According to HISS, MoTiHf₂N₂ in Amm2 has a density of states within about 0.4 eV of the Fermi level of 0.309 states/eV per atom. According to HSE06 hybrid DFT, Zr_Ta (site 1 of 2) in NbTa₂TiC₄ in P4mm (substitution level 1/8) has a density of states within about 0.4 eV of the Fermi level of 0.257 states/eV per atom.